Simulation summary

At the MACE-MPA-0 (machine-learned potential) level, the V(Y)[0] defect in Y3TlZnP4 (P-43m) (pure-element reservoirs, 36-atom supercell) shows a formation energy E_f of 4.7 eV.
At the LDA level, a (100)-oriented surface of Fe3PtNi2 (Cmmm) (5.5 Å thick layer) shows a magnetic moment of 1.8 μB per atom.
According to r2SCAN, Ge7Si5 (C2) has a ΔEf of 0.0 eV atom⁻¹.
At the TPSS level, the Cd(Sb) defect (site 1 of 3) in a sheet of BiSb3Se6 (1 in every 6 substituted) (remark: doubtful) shows a work function φ of 5.6 eV.
According to PBE+D3(BJ), an isolated sheet of SnSSe (C2/m) (1L nanosheet) has an electron affinity of 5.3 eV.
At the PBEsol level, the In(Rh) defect in RhPtO4 (Cmmm) (1 in every 4 substituted) (remark: doubtful) shows a substitution energy E_sub of -1.1 eV.
At the HSE06@PBE level, W2SSe3 (P3m1) shows a calculated largest gap near EF of 1.280 eV and a calculated highest occupied to lowest unoccupied eigenvalue gap of 1.280 eV.
According to PBE, the Sn(Ta) defect (next to 2 As and 4 P) in Ta2AsP (Imm2) (1 in every 18 substituted) has a lattice constant a of 3.390 Å, a cell parameter along the b axis of 3.448 Å, a c-axis length of 11.63 Å, an average distance from the dopant site to its 6 nearest neighbors of 2.719 Å and a change in cell volume per atom of 1.593 %.
According to PBE+D3(BJ), In2GaAs3 (P3m1) (remark: doubtful: it includes the strain energy of another functional's geometry) has a ΔEf of -0.2 eV atom⁻¹.
At the optB86b-vdW level, a (110)-oriented surface of MnCo (Pm-3m) (6.0 Å thick layer) (remark: doubtful: it includes the strain energy of another functional's geometry) shows a surface energy of 2.8 J/m2.
At the r2SCANh level, the V(Hf)[0] defect (4-fold site) in Hf3TiO8 (I-42m) (calculated in a cell of 24 atoms) shows a calculated largest gap near EF of 4.385 eV and a calculated highest occupied to lowest unoccupied eigenvalue gap of 0.000 eV.
According to PBEsol, chalcopyrite CuInSe2 (I-42d) has a ΔEf of -0.4 eV atom⁻¹. As measured, it has a formation enthalpy of -200 kJ/mol.
At the PBE level, the (110) surface of MnCuZn2 (P4/mmm) (3.8 Å film) shows a magnetic moment of 0.9 μB per atom.
According to PET-MAD-S 1.6 (machine-learned potential), a (10-10)-oriented surface of W2MoN3 (P-62m) (12.9 Å thick layer) has a surface energy of 2.2 J/m2.
At the revTPSS level, the Mn(Fe) defect in silver iron oxide (R-3m) (with 25% manganese) shows a density of states N(E) averaged over approximately EF ± 0.4 eV of 0.480 states/eV per atom, a spin polarization ratio near the Fermi energy of -79.79 %, a net spin magnetic moment per cell of 5.132 μB and a max. atomic spin moment ms of 2.591 μB.
According to PBEsol, the (10-10) surface of Ti (P6/mmm) (10.6 Å film) has a density of states N(E) averaged over approximately EF ± 0.2 eV of 1.332 states/eV per atom.
According to r2SCAN, a (010)-oriented surface of Ba3Al2Si2 (Immm) (7.7 Å thick layer) has a calculated VBM–CBM gap of 0.0 eV.
At the PBE level, the (110) surface of VTaC2 (P4/mmm) (6.5 Å film) shows a work function φ of 3.8 eV.
At the PBE level, Sb substituting for Se in pyrite-type RhSe2 (Pa-3) (6.25% Sb) shows a lattice constant a of 6.118 Å, an average distance from the dopant site to its 4 nearest neighbors of 2.606 Å and a change in cell volume per atom of 1.046 %.
According to r2SCAN+rVV10, Ti3SnS8 (P-3m1) has a density of states N(E) averaged over approximately EF ± 0.4 eV of 0.113 states/eV per atom.
According to r2SCAN, a (100)-oriented surface of WMoSi4 (Cmmm) (6.7 Å thick layer) has a surface energy of 2.4 J/m2.
At the PBEsol level, KLiTaNbO6 (C2) shows a ΔEf of -2.6 eV atom⁻¹.
According to PBE, the Se(F) defect in cubic calcium difluoride (1 in every 16 substituted) has a net spin magnetic moment per cell of 1 μB and a max. atomic spin moment ms of 0.796 μB.
At the PBEsol level, ZrV2CN2 (P3m1) shows a density of states N(E) averaged over approximately EF ± 0.2 eV of 0.610 states/eV per atom.
According to PBE, a (11-20)-oriented surface of aluminium monoxycarbide (P-6m2) (10.4 Å thick layer) has an ionisation energy of 5.2 eV.
At the r2SCAN level, the N(i)[0] defect in In3GaAl2N6 (P1) (calculated in a cell of 24 atoms) shows a net spin magnetic moment per cell of 1 μB and a max. atomic spin moment ms of 0.401 μB.
At the r2SCAN level, the (11-20) surface of InGa3AlP5 (R3m) (3.9 Å film) shows an ionisation energy of 5.9 eV.
At the r2SCAN level, the V(Ru)[0] defect (next to 2 Ge, 6 Ru and 5 Si) in Ru4GeSi3 (R3) (calculated in a cell of 32 atoms) shows a calculated highest occupied to lowest unoccupied eigenvalue gap of 0.000 eV.
According to PBE, the Bi(Ge) defect (site 2 of 6) in PbSi5Ge6 (P3m1) (1 in every 18 substituted) has a density of states N(E) averaged over approximately EF ± 0.4 eV of 0.205 states/eV per atom.
At the PBEsol level, the (0001) surface of C40 CrSi2 (P6222) (10.6 Å film) (remark: doubtful) shows a calculated VBM–CBM gap of 0.0 eV. In the lab, bulk CrSi2 (P6222) shows a band gap of 0.3 eV (approximate).
At the PW91 level, the V(Sn)[0] defect in a sheet of ZrSnSe4 (calculated in a cell of 36 atoms) shows an electron affinity of 5.8 eV.
According to PBEsol, a (11-20)-oriented surface of breithauptite (nickel monoantimonide) (P63/mmc) (7.8 Å thick layer) has a density of states N(E) averaged over approximately EF ± 0.4 eV of 0.593 states/eV per atom.